First-principles data

At the PW6B95-D3(BJ)//ωB97X-D3(BJ) level, the reactant complex of the gas-phase oxidative addition WCp2 + SiH2Cl2 → WH(SiHCl2)Cp2 (total spin 1) (remark: not checked against measurements; strong spin-orbit coupling is left out) shows an enthalpy at 298 K relative to the separated reactants of -16.8 kJ/mol.